Simulation summary

Compound  Symmetry  Theory  Surface formation energy [J/m2]
(10-10)-oriented hexagonal La3ReO6Cl3 surface  #176  r²SCAN+rVV10  0.70
(110)-oriented orthorhombic BeGaAsTe surface  #24  DFT-r2SCAN  0.65